formula & system & method & remark & core-level C 1s binding energy (from the vacuum level of the adsorbate-free surface, calibrated to one measured line) [eV] \\
\hline
bare monoclinic HfO2(001) & C atom (bonded to F and 2 C, and to Hf of the surface) of intact adsorbed hexafluorobutadiene, coverage 0.95 per nm² & r2SCAN ΔSCF on r2SCAN+rVV10 geometries & its lab check passed, but had no case like this; the surface is metastable, as it has a lower form; at best metastable, as a reacted form is lower; a bond of the surface opens & 291.91 \\